Within HSE06, the As–Pt complex (As_Si–Pt_Si) in diamond cubic elemental silicon (space group Fd-3m, No. 227) (net spin 1 μB at charge 0 and 2 μB at charge -1) (remark: the spin is unsure; from an extrapolated curve; such barriers missed their lab check, and real ones can be far lower) is found to have a classical barrier for hole capture at charge state -1 (configuration-coordinate diagram) of 1.22 eV.

An O atom (bonded to Mo) of intact adsorbed MoO2Cl2 on bare Si0.5Ge0.5(100) slab with surface dimers buckled in a p(2 × 2) pattern (coverage 0.82 per nm²) was studied in r2SCAN on r2SCAN+rVV10 geometries (remark: one random arrangement of the alloy; at best metastable, as a reacted form is lower), where its Bader effective charge of oxygen in the ground state equals -0.73 e.

Within r2SCAN+rVV10, a neutral As atom on N's site in H-covered AlN(0001)-2×2 with N adatoms (1.00 nm² cell) (remark: charges from the smooth valence density) is found to have a Bader charge of the As atom (in the sixth atomic layer) of -2.22 e.

the acid dissociation equilibrium [In(C3H4N2)2(H2O)4]³⁺ ⇌ [In(C3H4N2)2(OH)(H2O)3]²⁺ + H⁺ in water (ligand, in any protonation state: imidazole) was studied in PBE0-D3(BJ)/SMD//B3LYP-D4 with no outer waters and a literature proton hydration energy (remark: the same calculation in ωB97M-V/SMD missed its lab check; the method's mean absolute error on like measurements is 4.1 log units), where its acid dissociation constant (pKa) at 25 °C equals 1.4.

the reaction Mo((CH3)3CN)2(N(CH3)2)2* → Mo((CH3)3CN)(N(CH3)2)2* + (CH3)3CN* on Mo(321) precovered with 3.0 N(CH3)2 per nm² (1.67 nm² cell) was studied in r2SCAN+rVV10//rev-vdW-DF2 (remark: the same calculation in rev-vdW-DF2 missed its lab check on clean surfaces' barriers; the program warned about an electronic state; an adsorbed state may be short-lived; the saddle has no imaginary mode on a rigid slab), where its forward activation barrier from the adsorbed reactant equals 0.65 eV.

Au on Mg's site in MgO (space group Fm-3m) (charge +1, spin 1, about Oh symmetry, nucleus: Mg with 6 O at 2.07 to 2.14 Å, 3.02 Å from the atom with the most spin, mean of 12 alike) was studied in HSE06 (remark: the isotropic part lacks core polarization), where its isotropic part of the ²⁵Mg hyperfine tensor equals 0.47 MHz and its ²⁵Mg axial hyperfine parameter b (A∥ = a + 2b) equals -0.09 MHz.

Within LAK on r2SCAN geometries, the O atom (of those within 4 Å) whose 1s level changes most at interstitial H (charge -1) in amorphous In-Ga-Zn oxide (In:Ga:Zn = 2:1:3) (remark: such values missed their lab check; a learned potential made the glass; some sites aren't minima in HSE06; some sites include a lasting rearrangement of the glass; most sites probably have a lower form) is found to have a mean magnitude of the ¹⁷O quadrupolar coupling constant C_Q over the 3 sites coordinated by 2 In and 1 Zn of 3.53 MHz, an average absolute quadrupolar coupling constant C_Q of O-17, 3 sites bonded to 1 In, 1 Ga and 1 Zn of 4.21 MHz, an average absolute quadrupolar coupling constant C_Q of O-17, 3 sites bonded to 1 In, 1 Ga and 2 Zn of 3.12 MHz and a mean magnitude of the ¹⁷O quadrupolar coupling constant C_Q over the 3 sites coordinated by 1 In and 3 Zn of 1.56 MHz.

Within rev-vdW-DF2, gaseous Ga2(NHtBu)2Cl4 (from the crystal with space group P21/c, 2 formula units per primitive cell) is found to have a lowest harmonic vibrational frequency of 10 cm^-1.

Within HSE06, Cl on S's site next to interstitial H in 2H-WS2 (space group P63/mmc) (2H polytype, at the measured lattice, charge 0, Cs symmetry, local vibrational mode: the 2nd highest of 6, a bend or wag of H across its bonds to W and Cl) is found to have a mode frequency (harmonic) of 795 cm^-1.

Within PBEsol, C diffusion along the coincidence interface of Cu(111) with N-terminated wurtzite AlN(000-1) (matched at 13:9 surface cells, rotated by 13.9°, AlN strained by -2.2% and -2.2%) (remark: the same calculation in r2SCAN missed its lab check; an idealized interface; the cell's two interfaces act on each other across the thin layer) is found to have an E_a along [-101], with any defect formation energy included of 0.67 eV, an E_a along [1-21], with any defect formation energy included of 0.67 eV, an activation energy in the easiest direction minus the bulk value of -0.53 eV and a difference between grain-boundary and bulk activation energies plus segregation energy (lowest-barrier direction) of -1.10 eV.

Within r2SCAN+rVV10, (Zn, Ti)-codoped w-GaN with Zn on 16.7% and Ti on 16.7% of cation sites ((0001) film at -2% biaxial strain, one quasi-random Ga32Zn8Ti8N48 cell, lowest unconstrained path found for polarization reversal in 48 formula units) (remark: not checked against measurements) is found to have a polarisation switching barrier of 108.8 meV per formula unit.

Vacancy-assisted Ta migration in ruthenium monoaluminide (space group Pm-3m, No. 221) (starting from Ta on Ru's site and a vacancy of Ru, whose lowest pair has Ta moved to Al's site) was studied in r²SCAN (remark: not checked against measurements; the host rearranges differently round the pair and the lone vacancy), where its impurity–vacancy binding energy (positive if attractive) equals 0.81 eV.

Within r²SCAN, GaAs (F-43m) with Hg on 6.25% of the Ga sites (1.4×10²¹ cm⁻³) (periodic array of neutral dopants, at the undoped r2SCAN lattice, no spin-orbit coupling) (remark: not checked against measurements) is found to have a computed undoped band-gap energy E_g0 of 0.925 eV.

A Ga atom (bonded to 4 O; 3.66 Å from the defect) at an O vacancy holding one H (charge -1; as H on metal; the missing O was bonded to 2 In and 2 Ga; nearest metals Ga at 1.6 Å, In at 2.1 Å, Ga at 2.2 Å, In at 2.8 Å and Zn at 3.4 Å) in amorphous In-Ga-Zn-O (In:Ga:Zn = 3:2:1) was studied in HSE06 on r2SCAN geometries (remark: such values missed their lab check; a learned potential made the glass; it may ionize in a larger cell; metals trap two of the electrons, and in HSE06 such forms are almost never as stable as charge +1), where its NQCC C_Q for Ga-71 equals 20.6 MHz.

Within r²SCAN, interstitial Li at the Ga core of the perfect 60° dislocation in GaP (space group F-43m) (Burgers vector 1/2⟨110⟩, line along ⟨110⟩, glide plane (111), core structure: glide set, with a 5/7 ring and a single period, one defect per 15.4 Å of line) is found to have a Li nearest-neighbour distance at the dislocation core (q = -1) of 2.62 Å, a Loewdin partial charge of the lithium atom at the dislocation core, for overall defect charge -1 of 0.77 e, a distance of the lowest-energy site from the dislocation core centre, charge state -1 of 0.6 Å and a Voronoi excess volume, before segregation, of its most favourable core site at charge -1 of 8.0 %.

Within TASK, Nb on Hf's site near the interface of amorphous HfO2 on amorphous SiO2 (0.2 Å into the amorphous HfO2 from interface 2, at a site bonded to 7 O) (remark: one site in one model; includes a wider rearrangement of the stack; not converged with the cell's size; the same calculation in HSE06 missed its lab check) is found to have a (-1/-3) charge transition level above the a-HfO2 VBM of 3.67 eV.

An O atom (bonded to 1 In and 4 Zn; 2.83 Å from the defect) at an O vacancy holding one H (charge -1; as H on metal; the missing O was bonded to 2 In and 2 Zn; nearest metals Zn at 1.9 Å, In at 2.1 Å, In at 2.3 Å, Zn at 2.7 Å and Zn at 3.2 Å) in amorphous In-Zn-O with In:Zn = 1:2 was studied in r²SCAN (remark: not checked against measurements; a learned potential made the glass; it may ionize in a larger cell; metals trap two of the electrons, and in HSE06 such forms are almost never as stable as charge +1; without the cell's charged background, about 0.2 eV higher per unit of positive charge; with the core hole its sign may differ), where its O 1s binding energy shift in the initial-state approximation, relative to the O mean in the pristine film equals 0.01 eV and its change in the atom's initial-state O 1s binding energy on introducing the defect equals 0.11 eV.

Within DD-r2SCAN, N on O's site in HfZrO4 (space group Pc) (on the O site with 2 Hf + 1 Zr neighbours at a mean 2.11 Å, net spin 0 μB at charge +1 and 1 μB at charge 0) (remark: a lower electronic state was found; one charge is never the lowest (negative U); from an extrapolated curve; such values missed their lab check) is found to have a Franck–Condon relaxation energy in charge state 0 after a vertical transition from charge state +1 of 4.56 eV.

The Be–Be complex (Be_B–Be_B) in h-boron nitride (at the measured lattice, charge 0, spin 1, about C1 symmetry, nucleus: B with 3 N at 1.42 to 1.44 Å, 1.42 Å from the atom with the most spin) was studied in r2SCAN on HSE06 geometries, where its ¹¹B nuclear quadrupole coupling eQV_zz/h equals 3.91 MHz and its spin-up minus spin-down electron count in the atom's Voronoi cell equals 0.003 electrons.

an O vacancy with added 2 H near the interface of amorphous Al2O3 on SnO(001) (1.1 Å into the amorphous Al2O3 from interface 1) was studied in r2SCAN+rVV10 (remark: one site in one model; one charge is only metastable; the same calculation in HSE06 missed its lab check), where its energy of the +2/0 transition level relative to the valence-band edge of SnO equals -0.52 eV.

Within r²SCAN, an Au atom occupying a Zn lattice site (Au_Zn) in zinc-blende ZnSe (space group F-43m, No. 216) (in its lowest form at each charge) (remark: not checked against measurements) is found to have an algebraically smallest eigenvalue of P_ij, the elastic dipole tensor, in the 0 charge state (positive if the crystal expands) of -0.2 eV, a middle principal value of the elastic dipole tensor P_ij at q = 0 (positive = expands the crystal) of 3.6 eV and a maximum eigenvalue of the elastic dipole tensor P_ij for q = 0 (positive = expansive) of 3.6 eV.

Within HSE06-D3(BJ)//r2SCAN+rVV10, the etch reaction CuBr(s) + Hhfac(g) → Cu(hfac)(g) + HBr(g) of bulk CuBr (space group F-43m) (remark: only r2SCAN+rVV10 has a lab check's verdict) is found to have an overall reaction energy per atom removed of 2.97 eV.

The band of the rock of CH3 bonded to Si (mixed with the antisymmetric Si-C stretch of CH3 bonded to Si; the 3rd highest in wavenumber of 3 such; 2 modes per cell) at the reacting site before the step O-SiMe3* + ZrCl4 → O-ZrCl3* + SiMe3Cl (earlier: SiMe3(NMe2) binds at O-H and loses NMe2 as HNMe2) on Q³ α-cristobalite SiO2(101) surface (4.9 SiOH nm⁻²) (1.6 nm² cell) was studied in r2SCAN+rVV10 (remark: less sure, as it couples to atoms that were held), where its fraction of the band's vibrational character from the assigned motion equals 64 %.

A random atom in amorphous In-Ga-O with In:Ga = 2:1 (defect-free) was studied in r2SCAN ΔSCF (remark: not checked against measurements; a learned potential made the glass), where its site-averaged Ga 2p CLS (16 sites, site BE minus mean Ga BE in the defect-free film) equals 0.01 eV, its lowest Ga 2p core-level shift among 16 sites, relative to the mean Ga 2p binding energy of the defect-free film equals -0.67 eV, its highest of 16 site-resolved gallium 2p binding-energy shifts, with the gallium mean in the defect-free film taken as zero equals 0.47 eV, its intersite spread in the chemical shift of the Ga 2p photoelectron binding energy (1σ, 16 sites) equals 0.28 eV, its average Ga 2p chemical shift for gallium bonded to 4 O (7 sites, relative to the mean gallium binding energy in the defect-free film) equals 0.08 eV and its average Ga 2p chemical shift for gallium bonded to 5 O (8 sites, relative to the mean gallium binding energy in the defect-free film) equals 0.04 eV.

Within r²SCAN, cobalt at the coincidence-lattice interface between the (111) face of Rh and the (001) face of TiN (substituting on the most open Rh site, one solute atom per 1.00 nm², matched at 16:11 surface cells, rotated by 4.3°, TiN strained by 2.4% and -0.8%) (remark: not checked against measurements; an idealized interface, with no sites tried inside the TiN) is found to have a dopant or impurity segregation energy, bulk Rh substitutional site as zero (negative if trapped) of 0.03 eV.

A Zn atom (bonded to 4 O at 1.95 to 2.08 Å) (the higher in coupling of 2 such) in amorphous Ga-Zn oxide (Ga:Zn = 1:5) (defect-free, quenched sample 5) was studied in LAK on r2SCAN geometries (remark: such values missed their lab check; a learned potential made the glass), where its electric quadrupole interaction constant C_Q(⁶⁷Zn) equals 19.7 MHz.

Within rev-vdW-DF2, the decomposition of chemisorbed or physisorbed CH2CHCCH to surface-bound CH2CHCC and H on Si/Ti-terminated Ti5Si3(0001) (remark: this method missed its lab check; the program warned about an electronic state) is found to have a forward activation barrier from the adsorbed reactant of 1.41 eV and an E_TS − E(gas-phase reactant) of -3.28 eV.

Within harmonic transition-state theory on rev-vdW-DF2, the reaction Rh(acac)(cod)* → Rh(CH3C(O)CHC(CH2)O)(cod)* + H* on Rh(111) precovered with 7.6 O per nm² (1.57 nm² cell, acac: acetylacetonate, cod: 1,5-cyclooctadiene) (remark: this method missed its lab check on clean surfaces' barriers; the layer rearranges into a higher form than its reference, and a lower one may exist; the layer has a lower arrangement that the search missed; the search may have missed a lower arrangement of the layer; may be too fast, as any rise to the separated fragments isn't counted) is found to have a log10 of the forward rate constant in s⁻¹ at 200 °C of 4.4, a log10 of the forward rate constant in s⁻¹ at 300 °C of 5.7 and a log10 of the forward rate constant in s⁻¹ at 400 °C of 6.6.

An O atom (bonded to 4 In; 3.98 Å from the defect) at interstitial H (charge +1; as a hydroxyl; nearest metals In at 2.5 Å, In at 2.6 Å, In at 2.6 Å, In at 3.0 Å and In at 3.4 Å) in amorphous form of In2O3 was studied in LAK on r2SCAN geometries (remark: such values missed their lab check; a learned potential made the glass), where its ¹⁷O QCC (C_Q) equals 2.47 MHz.

the reaction Co(tmeda)Cl2(g) + 2/7 (CH3)2NNH2(g) → Co(s) + 6/7 tmeda(g) + 1/7 CH3N(CH3)CHCHN(CH3)CH3(g) + 4/7 HCN(g) + 2 HCl(g) (tmeda: tetramethylethylenediamine) was studied in ωB97M(2) with measured sublimation enthalpies (remark: the same calculation in ωB97M-V missed its lab check), where its reaction enthalpy ΔH at T = 298 K equals 2.28 eV.

Si on C's site near the interface of nitrided SiO2 on 4H-SiC(11-20) (3.8 Å into the 4H-SiC from interface 2, at a site bonded to 4 Si) was studied in HISS (remark: one site in one model; the same calculation in HSE06 missed its lab check), where its defect level (+2/+1) above E_V of 4H-SiC equals 0.15 eV and its defect level (+1/0) above E_V of 4H-SiC equals 0.65 eV.

Reacted SiMe2Cl2 (split into C2H6ClSi (on Ir and O) and Cl (on Ir)) on Ir(111)-(2×2)-O (θ = 1/4, fcc sites) (coverage 0.98 per nm²) was studied in r2SCAN on r2SCAN+rVV10 geometries (remark: other products may be lower), where its post-adsorption work function φ equals 4.90 eV.